Calculations on Ir2 Pt1 Y3 Zn3 (No. 189) with r²SCAN yield a total DOS at the Fermi energy calculated with SOC of 0.56 per eV per atom and an E_coh (SOC) of 4.65 eV/atom.
Calculations on Ir2 La2 Mg1 (No. 71) with r²SCAN yield a Mg NQCC (absolute value) of 17.1 MHz and a max. NQR freq. (Mg) of 4.92 MHz.